Calculated properties

* InSb(P2O7)2 (space group Pna21): DD-r2SCANH with spin-orbit coupling energy by which the lowest direct gap exceeds the band gap with the DD-r2SCANH functional 0.00 eV